crystal	space group	functional	result
Ta2RuAg	I4/mmm	PBE	calculated Eg 0.00 eV
Ta2W3	R-3m	PBE+rVV10L	density of states within about 0.2 eV of the Fermi energy 0.417 states/eV per atom